* SrMgSiO4 (space group P212121): r2SCAN formation energy from the elements -3.15 eV/atom
* TiSbTe2 (space group R-3m): r2SCAN+rVV10 formation energy from the elements -0.59 eV/atom
* yttrium fluoroselenide (space group I4/mmm): r2SCAN formation energy from the elements -3.15 eV/atom
* Pb2Cl3F (space group Fmm2): HSE06 formation energy from the elements -1.48 eV/atom
* V2Y2O3S2 (space group I4/mmm): r2SCANh formation energy from the elements -2.78 eV/atom
* BaNa2SbH (space group P4/mbm): HSEsol formation energy from the elements -0.65 eV/atom
* PtCu2Cl6 (space group P21/c): r2SCAN+rVV10 formation energy from the elements -0.71 eV/atom
* tricobalt boride (space group I-4): r2SCAN formation energy from the elements -0.10 eV/atom
* Ca2BN2F (space group P4/nmm): r2SCAN formation energy from the elements -1.99 eV/atom
* sodium yttrium bromide (space group P-31m): PBE formation energy from the elements -1.72 eV/atom
* KIOF4 (space group P21/m): r2SCAN formation energy from the elements -1.88 eV/atom
* PtRuV (space group Imm2): r2SCAN formation energy from the elements -0.27 eV/atom